PET-OMat-S (machine-learned potential) run on Pt3Nb (I4/mmm), neutral boron interstitial defect (B_{i}), 36-site supercell, μ_Pt at the Pt-rich limit finished: formation energy = 1.10 eV
PBEsol run on SnCuBa (P-6m2), neutral vacancy on the barium sublattice (V_{Ba}), supercell size: 24 atoms, reference: pure elements finished: formation energy = 3.47 eV